Simulation summary

compound; symmetry; case; method; result
KMnF2Cl2; P4/mmm; -; PBEsol; "D(E) averaged from about 0.2 eV below to about 0.2 eV above EF 0.135 states/eV per atom; spin polarization near the Fermi level 100 %; Voigt–Reuss–Hill shear modulus 25.32 GPa; VRH Young's modulus 65.08 GPa; elastic stiffness constant C11 123.6 GPa; elastic stiffness constant C12 20.86 GPa"
ZrCu2Ga; Fm-3m, cubic; -; OFR2; "D(E) averaged from about 0.2 eV below to about 0.2 eV above EF 0.293 states/eV per atom; average Fermi velocity 7.577 10⁵ m/s"
In; I4/mmm, tetragonal; -; MN15-L; "D(E) averaged from about 0.2 eV below to about 0.2 eV above EF 0.430 states/eV per atom; average Fermi velocity 15.68 10⁵ m/s"
PdAuIn2; P-3m1, trigonal; biaxially strained by -3% in the (0001) plane; PBEsol; "D(E) averaged from about 0.2 eV below to about 0.2 eV above EF 0.482 states/eV per atom; average Fermi velocity 8.280 10⁵ m/s; elastic strain energy 15.72 meV per atom; half-trace of the in-plane stress tensor (compression negative) -3.095 GPa"